DFT results

Crystal & Symmetry & Theory & Magnitude of m_s(Ag) with SOC [Bohr magnetons] & Magnitude of m_s(Cu) with SOC [Bohr magnetons] & Magnitude of m_s(Pu) with SOC [Bohr magnetons] & Magnitude of m_s(O) with SOC [Bohr magnetons] \\
\hline
AgCuPu2O8 & P-1, triclinic & r2SCAN+U & 0.34 & 0.61 & 1.83 & 0.10 \\